Formula	Symmetry	Case	Theory	Result
CrFeIr2	Pmm2	-	MS2	N(E) within ~0.4 eV of EF 0.889 states/eV per atom
Ir4GaSn2Pb	P-6m2	1 + 1 superlattice	SCAN+rVV10	volume per atom 18.6 Å^3/atom